Calculated properties

Formula; System; Method; Remark; Result
amorphous Al₂O₃ with 7.2 OH groups/nm²; C atom (bonded to 2 C and N) of intact adsorbed aniline, adsorption density 0.90 nm⁻²; r²SCAN ΔSCF on r²SCAN+rVV10 geometries; "not checked against measurements; one small patch, and a learned potential made the glass; the surface is metastable, as it has a lower form"; "core-level C 1s binding-energy shift (relative to C bonded to N and 2 C in gaseous aniline) 0.19 eV; initial-state part of the C 1s shift (relative to C bonded to N and 2 C in gaseous aniline) 1.11 eV; final-state (screening) part of the C 1s shift (relative to C bonded to N and 2 C in gaseous aniline) -0.92 eV"
amorphous SiO2 with 4.1 OH per nm²; "C atom (in C7H9O2Si; bonded to 3 H and O) of the adsorbed product of the step O-SiPh(OMe)2* + H2O → O-SiPh(OH)(OMe)* + MeOH (earlier: SiPh(OMe)3 binds at O-H and loses OMe as MeOH), coverage 0.69 per nm²"; HSE06 ΔSCF on r²SCAN+rVV10 geometries; "not checked against measurements; one small patch, and a learned potential made the glass; the surface is metastable, as it has a lower form; the product may have lower forms"; core-level C 1s binding-energy shift (relative to C bonded to 3 H and O in gaseous SiPh(OMe)3) 0.29 eV